Computed values

Q: What does HSE06 ΔSCF on r2SCAN+rVV10 geometries give for a surface F atom (bonded to Ga, and to Mo of the adsorbate; level with the adsorbate-free surface's top heavy atom) beside reacted MoO2Cl2 (turned into Cl2FMoO2 (with F from the slab, on F and Ga)) on GaN(10-10), with one F on each top Ga and one H on each top N (adsorbed at a surface density of 1.01 × 10¹⁴ per cm²) (remark: its lab check passed, but had no case like this; other products may be lower)?
A: The F 1s core-level binding energy (CLBE, from the surface's pre-adsorption vacuum level, aligned to one measured peak) is 691.07 eV.

Q: What does r2SCAN+rVV10 give for Y-doped wurtzite AlN with Y on 33.3% of cation sites ((0001) thin film, in-plane biaxial strain -1%, one Al₃₂Y₁₆N₄₈ quasirandom supercell, homogeneous ferroelectric switching along the path through the planar h-BN-like configuration)?
A: The V‡ per cation site is 23.92 Å^3, the axial ratio c/a of the saddle-point configuration is 1.520 and the calculated band gap (at the transition state) is 2.28 eV.

Q: What does LC-ωPBE-D3(BJ)/SMD//B3LYP-D4 give for neutral aqueous hydrolysis of Sc(OH)F(H₂O)–OSc(OH)₂(H₂O) (a cluster mimicking Sc₂O₃) at the Sc–O bond (3 extra explicit H2O, pure water, hydrolysis reaction) (remark: this method missed its lab check; the metal has fewer neighbors than in many solids, so may react far more easily than its film; the metal may hold too few waters; ωB97M-V's barriers on metals are below measured ones; forms with a further bridge, which can be much lower, were left out)?
A: The activation free energy at 25 °C (largest rise from the reactants or any earlier minimum) is 38.8 kJ mol⁻¹ and the log10 k (Eyring, per bond, k in s⁻¹, 25 °C, pure water) is 6.0.

Q: What does ωB97M-V/C-PCM//B3LYP-D4 give for the aqueous cleavage of the Si-O bond of Si(OH)3-OSO2OH (a cluster model of SiO2 in sulfuric acid) by water (helped by NH3) (3 additional explicit H₂O, etchant at 1 mol L⁻¹, alternative pathway (associative) rather than the lowest found) (remark: this method missed its lab check)?
A: The activation free energy at 25 °C (largest rise from the reactants or any earlier minimum) is 54.1 kJ mol⁻¹.

Task: estimate the r2SCAN+rVV10 result for the band of the Si-O stretch of O bonded to C and Si (mixed with the C-C stretch of CH3 bonded to C; one mode per cell) at the reacting site after the step O-H* + SiMe3(OEt) → O-SiMe2(OEt)* + CH4 on amorphous SiO₂ with 4.1 OH/nm² (cell area 1.5 nm²) (remark: such values missed their lab check in r2SCAN+rVV10; one small patch, and a learned potential made the glass; the product may have lower forms).
Answer: harmonic vibrational wavenumber ν̃ 947 cm⁻¹

Task: estimate the r2SCAN meta-GGA result for an O vacancy holding one H (charge 0; as H on metal; the missing O was bonded to 2 Ga and 2 Zn; nearest metals Ga at 1.8 Å, Ga at 2.0 Å, Zn at 2.1 Å, Zn at 2.7 Å and Zn at 2.8 Å) in amorphous Ga-Zn oxide (Ga:Zn = 2:1) (remark: not checked against measurements; a learned potential made the glass; this form is never the stable one in HSE06).
Answer: square root of the second central moment of the full EPR spectrum due to In, Ga and H hyperfine interactions 119.0 mT, root-mean-square width of the entire electron spin resonance spectrum arising from indium, gallium and hydrogen hyperfine interactions (neglecting the nucleus that broadens it most) 10.7 mT and normalized participation ratio of the spin density (~170-atom cell) 0.029

Q: What does rev-vdW-DF2 give for the reaction SiCl₂F₂* → SiCl₂F* + F* on Si-terminated ZrSi₂(021) (axes c < a < b) (remark: not checked against measurements)?
A: The surface reaction energy ΔE, each adsorbate in its own cell is -0.95 eV.

Q: What does B3LYP-D4/C-PCM with no outer waters give for [Ca(C₂HO₄)(H₂O)₆]⁺ dissolved in water (dodecahedral, singlet, ligand bound by 2 carboxyl O, protonated at carboxyl O; ligand, in any protonation state: oxalate)?
A: The max. harmonic vib. freq. is 3851 cm⁻¹.

Task: estimate the DFT (PBEsol) result for the band of the rock of GeH2 bonded to Ge (mixed with the rock of GeH2 bonded to two Ge; one mode per cell) at the reacting site after the step Ge2H6(g) → Ge2H5* + H* (at neighbouring atoms of two dimers in one row (bare Si and bare Ge)) on clean 2×1-reconstructed Si(001) surface (cell area 2.4 nm²) (remark: the product may have lower forms).
Answer: harmonic vibrational wavenumber ν̃ 399 cm⁻¹

Q: What does PBE0-D3(BJ)//ωB97X-D3(BJ) give for the gas-phase reaction Ir(acac)(cod) + HCOOH → Ir(HCOO)(cod) + acacH (Hacac: acetylacetone (enol), acac: acetylacetonate, cod: 1,5-cyclooctadiene) (remark: the same calculation in ωB97M-V missed its lab check on activation energies; the saddle lies below the separated products)?
A: The activation enthalpy at 298 K relative to the separated reactants on the singlet surface is -8.0 kJ mol⁻¹.

Q: What does RPBE//rev-vdW-DF2 give for the elementary step *CH₃CH₂CH₂CH → *CH₃CH₂CH₂C + *H on tetragonal-phase MoSi₂(110) with mixed Mo/Si termination (remark: not checked against measurements)?
A: The surface reaction energy ΔE, each adsorbate in its own cell is -0.24 eV.

Q: What does HSE06-D3(BJ)//r2SCAN+rVV10 give for the reaction Zr* + 4 F* + NMe3(g) → Zr vacancy + ZrF4(NMe3)(g) at a top Zr atom (originally bonded to 6 F) on β-ZrF₄ (100) surface (1.54 nm² surface cell) (remark: not checked against measurements)?
A: The overall energy of reaction per atom etched is 1.99 eV.

Task: estimate the r2SCAN+rVV10 result for strontium and germanium co-doped zinc blende GaN, 12.5 at.% Sr and 12.5 at.% Ge on the cation sublattice (zero pressure, one Ga₃₆Sr₆Ge₆N₄₈ SQS).
Answer: average Bader charge of Ga 1.63 e, average Bader charge of Ge 2.02 e, average Bader charge of Sr 1.44 e and average Bader charge of N -1.65 e

Q: What does r2SCAN meta-GGA give for an In atom (with a share of the trapped electrons; neighbours O at 2.11, 2.15, 2.15 and 2.17 Å; nearest metal In at 2.99 Å; 1.99 Å from the defect) at an O vacancy holding one H (charge -1; as H on metal; the missing O was bonded to 4 In; nearest metals In at 2.0 Å, In at 2.0 Å, In at 2.5 Å, In at 2.5 Å and Zn at 3.4 Å) in a-In–Ga–Zn–O with cation ratio In:Ga:Zn = 10:1:1 (remark: not checked against measurements; a learned potential made the glass; it may ionize in a larger cell; metals trap two of the electrons, and in HSE06 such forms are almost never as stable as charge +1; without the cell's charged background, about 0.2 eV higher per unit of positive charge; with the core hole its sign may differ)?
A: The initial-state chemical shift of the In 1s binding energy from its mean in the defect-free film is 0.06 eV and the defect-induced initial-state shift in the In 1s binding energy of the same atom is 0.27 eV.

Task: estimate the DFT (PBEsol) result for the band of the antisymmetric Si-C stretch of CH3 bonded to Si (mixed with the rock of CH3 bonded to Si; skeletal bend at Si bonded to two C and two N; the higher in wavenumber of 2 such; one mode per cell) at the reacting site after the step N-H* + SiMe2(NMe2)2 → N-SiMe2(NMe2)* + HNMe2 on β-Si₃N₄(0001) with surface densities of 6.0 nm⁻² for NH₂ and 6.0 nm⁻² for NH (cell area 1.5 nm²) (remark: the product may have lower forms).
Answer: bond length averaged over the stretching bonds 1.876 Å

Task: estimate the TASK on r2SCAN geometries result for MgZnO₂(Pmc21):Sn_Zn 6.25%, 1.3×10²¹ cm⁻³ (ordered alloy, periodically repeated neutral dopants, lattice constants fixed at the undoped r2SCAN values, no SOC) (remark: not checked against measurements).
Answer: calculated lowest in-gap IB mean energy, E − E_VBM 0.06 eV, calculated bottom of the lowest impurity band in the gap, above the valence band edge 0.01 eV, calculated top of the lowest impurity band in the band gap, measured from the valence band maximum 0.090 eV, occupation of the lowest dopant-induced band in the gap 100 %, Sn character of the lowest in-gap impurity band 4 % and weight on Sn neighbor sites of the lowest-lying impurity band in the gap 15 %